{"formula": "C7H10Cl2F6N3O4P3", "sg": "P21", "xc": "r2SCAN+rVV10", "C–H nearest-neighbor distance [angstrom]": 1.08, "C–F nearest-neighbor distance [angstrom]": 1.35, "C–O nearest-neighbor distance [angstrom]": 1.43, "P–N nearest-neighbor distance [angstrom]": 1.57, "P–O nearest-neighbor distance [angstrom]": 1.57, "P–Cl nearest-neighbor distance [angstrom]": 2.01}
{"formula": "Ba7As4O", "sg": "C2/m, no. 12", "xc": "r2SCAN+rVV10", "Ba–O nearest-neighbor distance [angstrom]": 2.43, "Ba–As nearest-neighbor distance [angstrom]": 3.15}
{"formula": "Y3PdGa3", "sg": "C2/m, no. 12", "xc": "r²SCAN", "Pd–Ga nearest-neighbor distance [angstrom]": 2.53, "closest Ga–Ga contact distance [angstrom]": 2.58, "Y–Ga nearest-neighbor distance [angstrom]": 3.04}
{"formula": "Mg3PtAu2", "sg": "P4/mmm, no. 123", "xc": "r²SCAN", "Mg–Pt nearest-neighbor distance [angstrom]": 2.73, "Mg–Au nearest-neighbor distance [angstrom]": 2.83}
{"formula": "C9H10HoNO9", "sg": "P-1, no. 2", "xc": "r2SCAN+rVV10", "Ho–O nearest-neighbor distance [angstrom]": 2.24}
{"formula": "CoNiSi", "sg": "Pnma, no. 62", "xc": "r²SCAN", "Ni–Si nearest-neighbor distance [angstrom]": 2.29, "Co–Si nearest-neighbor distance [angstrom]": 2.32}
{"formula": "BaNi3Cu2", "sg": "P6/mmm, no. 191", "xc": "r²SCAN", "Ni–Cu nearest-neighbor distance [angstrom]": 2.47, "Ba–Cu nearest-neighbor distance [angstrom]": 3.01}
{"formula": "ThCr2Si2-type TbIr2Si2", "xc": "r²SCAN", "Ir–Si nearest-neighbor distance [angstrom]": 2.40, "Tb–Si nearest-neighbor distance [angstrom]": 3.12}
{"formula": "Li3CeY2Te6", "sg": "C2/m", "xc": "r2SCAN+rVV10", "Li–Te nearest-neighbor distance [angstrom]": 2.99, "Y–Te nearest-neighbor distance [angstrom]": 3.08, "Ce–Te nearest-neighbor distance [angstrom]": 3.17}
{"formula": "YSi3", "sg": "Cmcm", "xc": "r²SCAN", "closest Si–Si contact distance [angstrom]": 2.35, "Y–Si nearest-neighbor distance [angstrom]": 2.91}
{"formula": "K2NaLiTe2", "sg": "Ibam, no. 72", "xc": "r2SCAN+rVV10", "Li–Te nearest-neighbor distance [angstrom]": 2.90, "Na–Te nearest-neighbor distance [angstrom]": 3.06, "K–Te nearest-neighbor distance [angstrom]": 3.52}
{"formula": "LaAuSn", "sg": "P63/mmc, no. 194", "xc": "r²SCAN", "Au–Sn nearest-neighbor distance [angstrom]": 2.72, "La–Au nearest-neighbor distance [angstrom]": 3.44}